| Compound | Symmetry | Case | Theory | Remark | Result |
|---|---|---|---|---|---|
| zinc-blende GaAs | F-43m | interstitial Sb, in the lowest form on its migration path | hybrid DFT (HSE06) | a rival form or path lies close; the same calculation in r2SCAN missed its lab check | relaxation volume (charge +1, Fermi level at the valence band top) 39.7 Å³; relaxation volume (charge +1, Fermi level at the conduction band bottom) 58.4 Å³ |
| bixbyite Sc2O3 | - | complex of fluorine substituting for oxygen and nitrogen substituting for oxygen, ground-state configuration in each charge state | hybrid DFT (HSE06) | not checked against measurements | relaxation volume (charge -1, Fermi level at the valence band top) 6.9 Å³; relaxation volume (charge -1, Fermi level at the conduction band bottom) 5.6 Å³ |
| V2AlC | P63/mmc, no. 194 | one O atom captured by the C monovacancy, O in 6-fold V coordination | DFT (r2SCAN) | rough, from a coarse k-mesh | relaxation volume -1.4 Å³ |
| cubic Y2O3 | - | complex of germanium substituting for yttrium and silicon substituting for yttrium, ground-state configuration in each charge state | hybrid DFT (HSE06) | not checked against measurements | relaxation volume (charge 0) -8.0 Å³; slope of the formation energy with tensile biaxial strain in the (001) plane (charge 0, minimum over orientations) 32 meV/%; slope of the formation energy with tensile biaxial strain in the (001) plane (charge 0, maximum over orientations) 104 meV/%; slope of the formation energy with tensile strain under uniaxial stress along [110] (charge 0, minimum over orientations) 2 meV/%; slope of the formation energy with tensile strain under uniaxial stress along [110] (charge 0, maximum over orientations) 66 meV/% |
| monoclinic HfO2 | P21/c | Y on Hf's site next to interstitial H, in its lowest form at each charge | DD-r²SCAN | not checked against measurements | relaxation volume (charge +1, Fermi level at the valence band top) 6.5 Å³; relaxation volume (charge +1, Fermi level at the conduction band bottom) 7.7 Å³ |
| alpha-quartz SiO2 | - | complex of aluminum substituting for silicon and carbon substituting for silicon, ground-state configuration in each charge state | DD-r²SCAN | not checked against measurements | relaxation volume (charge +1, Fermi level at the valence band top) -2.6 Å³; relaxation volume (charge +1, Fermi level at the conduction band bottom) 18.1 Å³ |
| GaSb | - | chromium substituting for gallium, ground-state configuration in each charge state | hybrid DFT (HSE06) | not checked against measurements | relaxation volume (charge -1, Fermi level at the valence band top) 3.8 Å³; relaxation volume (charge -1, Fermi level at the conduction band bottom) -20.8 Å³; slope of the formation energy with tensile biaxial strain in the (001) plane (charge -1, Fermi level at the valence band top, minimum over orientations) -73 meV/%; slope of the formation energy with tensile biaxial strain in the (001) plane (charge -1, Fermi level at the valence band top, maximum over orientations) 15 meV/%; slope of the formation energy with tensile strain under uniaxial stress along [110] (charge -1, Fermi level at the valence band top, minimum over orientations) -36 meV/%; slope of the formation energy with tensile strain under uniaxial stress along [110] (charge -1, Fermi level at the valence band top, maximum over orientations) 7 meV/% |
| zinc-blende Si0.5Ge0.5 | F-43m, no. 216 | complex of tin substituting for germanium and a silicon monovacancy, chemically ordered alloy, most stable configuration at every charge state | DFT (r2SCAN) | the spin is unsure; not checked against measurements | relaxation volume (charge 0) -10.3 Å³; slope of the formation energy with tensile biaxial strain in the (001) plane (charge 0) 70 meV/%; slope of the formation energy with tensile strain under uniaxial stress along [110] (charge 0, minimum over orientations) -21 meV/%; slope of the formation energy with tensile strain under uniaxial stress along [110] (charge 0, maximum over orientations) 89 meV/% |
| monoclinic ZrO2 | P21/c, no. 14 | complex of nitrogen substituting for oxygen and titanium substituting for zirconium, ground-state configuration in each charge state | DFT (r2SCAN) | not checked against measurements | relaxation volume (charge +2, Fermi level at the valence band top) -2.9 Å³; relaxation volume (charge +2, Fermi level at the conduction band bottom) -2.6 Å³ |
| Au | Fm-3m, no. 225 | carbon interstitial, ground-state configuration, C adjacent to 4 Au | DFT (r2SCAN) | rough, from a coarse k-mesh | relaxation volume 11.6 Å³ |
| α-quartz GeO2 | P3121 | interstitial Fe, in the lowest form on its migration path | DFT (r2SCAN) | not checked against measurements | relaxation volume (charge +3, Fermi level at the valence band top) -5.9 Å³; relaxation volume (charge +3, Fermi level at the conduction band bottom) 14.1 Å³ |
| theta-Al2O3 | - | complex of hafnium substituting for aluminum and magnesium substituting for aluminum, ground-state configuration in each charge state | HSEsol | not checked against measurements | relaxation volume (charge 0) 15.3 Å³; slope of the formation energy with tensile biaxial strain in the (001) plane (charge 0) -294 meV/%; slope of the formation energy with tensile strain under uniaxial stress along [100] (charge 0) -70 meV/% |
| sinoite (Si2N2O) | - | complex of antisite nitrogen on the oxygen sublattice and the hydrogen interstitial, ground-state configuration in each charge state | HSEsol | not checked against measurements | relaxation volume (charge 0) 0.5 Å³; slope of the formation energy with tensile biaxial strain in the (001) plane (charge 0) -32 meV/%; slope of the formation energy with tensile strain under uniaxial stress along [100] (charge 0) -37 meV/% |
| 4H-SiC | - | complex of gallium substituting for silicon and gallium substituting for silicon, ground-state configuration in each charge state | hybrid DFT (HSE06) | the pair may not be bound; not checked against measurements | relaxation volume (charge -2, Fermi level at the valence band top) 9.5 Å³; relaxation volume (charge -2, Fermi level at the conduction band bottom) 8.7 Å³; slope of the formation energy with tensile biaxial strain in the (001) plane (charge -2, Fermi level at the valence band top) -183 meV/%; slope of the formation energy with tensile strain under uniaxial stress along [100] (charge -2, Fermi level at the valence band top, minimum over orientations) -74 meV/%; slope of the formation energy with tensile strain under uniaxial stress along [100] (charge -2, Fermi level at the valence band top, maximum over orientations) -68 meV/% |
| GaN | - | complex of calcium substituting for gallium and iron substituting for gallium, ground-state configuration in each charge state | DD-r²SCAN | not checked against measurements | relaxation volume (charge -1, Fermi level at the valence band top) 12.1 Å³; relaxation volume (charge -1, Fermi level at the conduction band bottom) 6.1 Å³; slope of the formation energy with tensile biaxial strain in the (001) plane (charge -1, Fermi level at the valence band top) -264 meV/%; slope of the formation energy with tensile strain under uniaxial stress along [100] (charge -1, Fermi level at the valence band top, minimum over orientations) -90 meV/%; slope of the formation energy with tensile strain under uniaxial stress along [100] (charge -1, Fermi level at the valence band top, maximum over orientations) -85 meV/% |
| monoclinic Ga2O3 | - | complex of calcium substituting for gallium and a gallium self-interstitial, ground-state configuration in each charge state | hybrid DFT (HSE06) | not checked against measurements | relaxation volume (charge 0) 32.2 Å³; slope of the formation energy with tensile biaxial strain in the (001) plane (charge 0) -528 meV/%; slope of the formation energy with tensile strain under uniaxial stress along [100] (charge 0) -160 meV/% |
| Ni | - | palladium-vacancy complex, ground-state configuration along the migration path | DFT (PBEsol) | a rival form or path lies close; the same calculation in RPBE missed its lab check | relaxation volume 0.9 Å³ |
| Ge | - | complex of an antimony substitutional and the fluorine interstitial, ground-state configuration in each charge state | DFT (r2SCAN) | - | relaxation volume (charge 0) 17.4 Å³; slope of the formation energy with tensile biaxial strain in the (001) plane (charge 0) -101 meV/%; slope of the formation energy with tensile strain under uniaxial stress along [110] (charge 0) -50 meV/% |
| ZnSe | - | complex of a selenium monovacancy and the hydrogen interstitial, ground-state configuration in each charge state | DFT (r2SCAN) | not checked against measurements | relaxation volume (charge -1, Fermi level at the valence band top) -18.5 Å³; relaxation volume (charge -1, Fermi level at the conduction band bottom) -29.0 Å³; slope of the formation energy with tensile biaxial strain in the (001) plane (charge -1, Fermi level at the valence band top, minimum over orientations) 11 meV/%; slope of the formation energy with tensile biaxial strain in the (001) plane (charge -1, Fermi level at the valence band top, maximum over orientations) 165 meV/%; slope of the formation energy with tensile strain under uniaxial stress along [110] (charge -1, Fermi level at the valence band top, minimum over orientations) 6 meV/%; slope of the formation energy with tensile strain under uniaxial stress along [110] (charge -1, Fermi level at the valence band top, maximum over orientations) 85 meV/% |
| TaSi2 | P6222, no. 180 | hydrogen interstitial, energetically preferred site, H with 2 Si and 2 Ta neighbors | DFT (r2SCAN) | rough, from a coarse k-mesh | relaxation volume 2.5 Å³ |
| AlN | - | complex of sulfur substituting for nitrogen and zinc substituting for aluminum, ground-state configuration in each charge state | hybrid DFT (HSE06) | not checked against measurements | relaxation volume (charge 0) 14.9 Å³; slope of the formation energy with tensile biaxial strain in the (001) plane (charge 0) -281 meV/%; slope of the formation energy with tensile strain under uniaxial stress along [100] (charge 0, minimum over orientations) -108 meV/%; slope of the formation energy with tensile strain under uniaxial stress along [100] (charge 0, maximum over orientations) -96 meV/% |
| GaP | - | gold substituting for gallium, ground-state configuration in each charge state | DD-r²SCAN | the spin is unsure; not checked against measurements | relaxation volume (charge 0) 2.7 Å³; slope of the formation energy with tensile biaxial strain in the (001) plane (charge 0, minimum over orientations) -57 meV/%; slope of the formation energy with tensile biaxial strain in the (001) plane (charge 0, maximum over orientations) 2 meV/%; slope of the formation energy with tensile strain under uniaxial stress along [110] (charge 0, minimum over orientations) -68 meV/%; slope of the formation energy with tensile strain under uniaxial stress along [110] (charge 0, maximum over orientations) 12 meV/% |
| Mo2C | Pbcn, no. 60 | one F atom captured by the C monovacancy, F coordinated by 4 Mo and 2 C | DFT (r2SCAN) | rough, from a coarse k-mesh | relaxation volume 5.5 Å³ |
| Al2La | Fd-3m, no. 227 | one excess La atom, on an Al site, having kicked out the Al atom | DFT (r2SCAN) | - | relaxation volume (192-site supercell) 59.6 Å³; distance from the defect atom to the nearest Al atom 2.98 Å |